crystal	space group	system	method	remark	vibrational frequency in the harmonic approximation [cm^-1]
β-N4Si3	-	Ti–H defect pair (Ti(Si)–H(i)), charge -1, Cs symmetry, local vibrational mode: the 7th highest of 8, mostly of atoms other than the defect's H, in a phonon gap	r2SCAN	its lab check passed, but had no case like this	785
F/Si(111) at 1 ML coverage (one F atop each surface Si)	-	band of the Si-F stretch of F bonded to Si (one mode per cell), in-plane cell area of 1.2 nm²	r2SCAN+rVV10	an idealized termination	899
α-cristobalite SiO2(101) with 4.9 single silanols per nm²	-	band of the rock of CH3 bonded to N (the 2nd highest in wavenumber of 4 such; one mode per cell) at the reacting site after the step O-H* + SiMe2(NMe2)2 → O-SiMe2(NMe2)* + HNMe2, 1.6 nm² cell	PBEsol	such values missed their lab check in r2SCAN+rVV10; the product may have lower forms	1168
4H-CSi	-	C–Ti defect pair (C(Si)–Ti(Si)), 4H polytype, charge 0, C1 symmetry, local vibrational mode: the 2nd highest of 5 found about its light atoms, mostly of atoms other than the defect's C, in a phonon gap	r2SCAN	its lab check passed, but had no case like this; the defect has a further local mode, which wasn't calculated	707
monoclinic HfO2	P21/c	Si on Hf's site next to a vacancy of O, charge +2, at a 3-fold site of O and a 4-fold site of O, C1 symmetry, local vibrational mode: the highest of 2	PBEsol at r2SCAN's lattice	its lab check passed, but had no case like this; may lie within the host's longitudinal optical band	821
hydroxylated α-Al2O3(0001), with 15.3 bridging OH per nm²	-	band of the antisymmetric Mo-F stretch of F bonded to Mo (mixed with the skeletal bend at Al bonded to six O; one mode per cell) at the reacting site after the step O-H* + O-MoF5* → (O)2MoF4* + HF (earlier: MoF6 binds at O-H and loses F as HF), 1.4 nm² cell	PBEsol	such values missed their lab check in r2SCAN+rVV10; the product may have lower forms; less sure, as it couples to atoms that were held	439